Calculations on trigonal ULi₂Cl₆ in #163 with r2SCAN+rVV10 yield an electron effective mass mn* (density of states) of 23 m_0, a CB effective density of states at 300 K of 2.7e+21 per cm³, an energy difference from the first conduction band to the next with the same spin of 0.00 eV, a spin splitting between the conduction band edges of 0.77 eV, an effective hole mass of 22 m_0 and a mh* (DOS) of 15 m_0.
Calculations on monoclinic ScCuSrS₃ in #12 with r2SCAN meta-GGA yield an electron effective mass mn* (density of states) of 0.58 m_0, a CB effective density of states at 300 K of 1.1e+19 per cm³, an energy difference between the first and second conduction bands of 0.54 eV, an effective hole mass of 0.84 m_0, a mh* (DOS) of 1.3 m_0 and a valence band effective density of states Nv at 300 K of 3.6e+19 per cm³.
With r2SCAN+rVV10, we obtain for KOsBr6 in C2/c an electron effective mass mn* (density of states) of 3.2 m_0, a CB effective density of states at 300 K of 1.4e+20 per cm³, an energy difference from the first conduction band to the next with the same spin of 0.00 eV, an effective hole mass of 6.2 m_0, a mh* (DOS) of 9.5 m_0 and a valence band effective density of states Nv at 300 K of 7.4e+20 per cm³.
Calculations on tetragonal CrCu₂S₄ in #111 with r2SCAN+rVV10 yield an electron effective mass mn* (density of states) of 3.0 m_0, a CB effective density of states at 300 K of 1.3e+20 per cm³, an energy difference between the first and second conduction bands of 0.03 eV, an effective hole mass of 0.81 m_0, a mh* (DOS) of 1.9 m_0 and a valence band effective density of states Nv at 300 K of 6.7e+19 per cm³.
With r2SCAN+U+rVV10, we obtain for monoclinic RuFe₂Br₈ in #12 an electron effective mass mn* (density of states) of 7.5 m_0, a CB effective density of states at 300 K of 5.2e+20 per cm³, an energy difference from the first conduction band to the next with the same spin of 0.26 eV, an effective hole mass of 4.3 m_0, a mh* (DOS) of 4.3 m_0 and a valence band effective density of states Nv at 300 K of 2.2e+20 per cm³.
With r2SCAN+rVV10, we obtain for C9H18S2Te in P21 an electron effective mass mn* (density of states) of 4.3 m_0, a CB effective density of states at 300 K of 2.2e+20 per cm³, an energy difference between the first and second conduction bands of 0.09 eV, an effective hole mass of 5.8 m_0, a mh* (DOS) of 7.6 m_0 and a valence band effective density of states Nv at 300 K of 5.3e+20 per cm³.
Calculations on trigonal MoCr₂Sr₃O₉ in #164 with r2SCAN+U yield an electron effective mass mn* (density of states) of 5.7 m_0, a CB effective density of states at 300 K of 3.4e+20 per cm³, an energy difference from the first conduction band to the next with the same spin of 0.08 eV, an effective hole mass of 4.0 m_0, a mh* (DOS) of 13 m_0 and a valence band effective density of states Nv at 300 K of 1.2e+21 per cm³.
With r2SCAN meta-GGA, we obtain for orthorhombic Np₂CdCuO₈ in #65 an electron effective mass mn* (density of states) of 3.0 m_0, a CB effective density of states at 300 K of 1.3e+20 per cm³, an energy difference from the first conduction band to the next with the same spin of 0.47 eV, an effective hole mass of 45 m_0, a mh* (DOS) of 29 m_0 and a valence band effective density of states Nv at 300 K of 4e+21 per cm³.
Calculations on trigonal AmSc₂Ra₃O₉ in #164 with r2SCAN meta-GGA yield an electron effective mass mn* (density of states) of 3.3 m_0, a CB effective density of states at 300 K of 1.5e+20 per cm³, an energy difference from the first conduction band to the next with the same spin of 0.93 eV, a spin splitting between the conduction band edges of 1.53 eV, an effective hole mass of 2.9 m_0 and a mh* (DOS) of 1.8 m_0.
Calculations on tetragonal ZnCoGd₂As₂O₂ in #115 with r2SCAN meta-GGA yield an electron effective mass mn* (density of states) of 0.87 m_0, a CB effective density of states at 300 K of 2e+19 per cm³, an energy difference from the first conduction band to the next with the same spin of 0.59 eV, an effective hole mass of 0.78 m_0, a mh* (DOS) of 1.6 m_0 and a valence band effective density of states Nv at 300 K of 5.3e+19 per cm³.
With r2SCAN+U+rVV10, we obtain for triclinic MnRbI₃ in #2 an electron effective mass mn* (density of states) of 8.6 m_0, a CB effective density of states at 300 K of 6.4e+20 per cm³, an energy difference from the first conduction band to the next with the same spin of 0.00 eV, an effective hole mass of 6.6 m_0, a mh* (DOS) of 5.9 m_0 and a valence band effective density of states Nv at 300 K of 3.6e+20 per cm³.
Calculations on triclinic C₂₄H₂₄FeN₆O₂S₂ in #2 with r2SCAN+rVV10 yield an electron effective mass mn* (density of states) of 3.4 m_0, a CB effective density of states at 300 K of 1.6e+20 per cm³, an energy difference from the first conduction band to the next with the same spin of 0.09 eV, a spin splitting between the conduction band edges of 0.03 eV, a mh* (DOS) of 12 m_0 and a valence band effective density of states Nv at 300 K of 9.8e+20 per cm³.